DFT results

Within PBEsol, neutral W on the Ag site (W_Ag) in W3Ag (Pm-3m) (32-atom cell, W-rich growth conditions) is found to have a formation energy of 2.20 eV.

ordered Sn0.25Si0.75(11-20) surface (P3m1) (film thickness: 4.1 Å, termination: H) was studied in PBE, where its calculated smallest direct gap equals 2.965 eV.

The (110) surface of Cs2Ga2Br3Cl3 (Fmm2) (11.3 Å film) was studied in HSE06, where its electron affinity equals 4.41 eV.

InGaO3(0001) surface (R-3) (19.1 Å thick) was studied in SevenNet-l3i5 (machine-learned potential), where its surface energy equals 0.98 J/m2.